First-principles data

Calculations on a free-standing ZrO$_2$ slab (parent phase: tetragonal P42/nmc, orientation: (101), cation layers: 6) (indexed on a 3.6 × 3.6 × 5.2 Å cell, bare, doped with 2 Sc for Zr and 1 O vacancy per 45 Å² cell, dopants in the second cation layer) with one-shot HSE06 on r2SCAN+rVV10 orbitals and geometries (remark: the same calculation in r2SCAN+rVV10 missed its lab check; the doped film is only metastable; the doped film is only metastable with the dopants in the middle; includes a rearrangement of a face with the dopants in the middle) yield a segregation energy from the film center, negative if favorable of -0.471 eV per Sc.
Calculations on Nb on Cd's site in zinc-blende CdTe (F-43m) (net spin 1 μB at charge +2 and 2 μB at charge +1) with DD-r2SCAN (remark: such values missed their lab check) yield a luminescence band width at 0 K for capture of an electron by the defect with charge +2 of 0.15 eV.
Calculations on Sn at the C position ($\mathrm{Sn_{C}}$) in tantalum carbide Ta$_2$C (P$\bar{3}$m1) with r2SCAN yield a Bader charge on Sn of -0.73 e, a μ(Sn) of 0 Bohr magnetons, a trace of the relaxation volume tensor of 21.0 Å³, a minimum Sn-Ta distance of 2.50 angstrom and a minimum Sn-C distance of 3.14 angstrom.
With r2SCAN ΔSCF, we obtain for a zinc divacancy ($\mathrm{v_{Zn}}$–$\mathrm{v_{Zn}}$) in zinc-blende ZnS (charge -2, atom: S with 3 Zn at 2.25 to 2.28 Å, 2.2 Å from the defect) (remark: such values missed their lab check, which had only other elements) a S 2p binding energy shift with respect to the pristine bulk of -1.68 eV, an initial-state contribution to the S 2p core-level shift relative to the perfect crystal of -1.72 eV and a final-state relaxation contribution to the S 2p BE shift from the perfect-lattice value of 0.04 eV.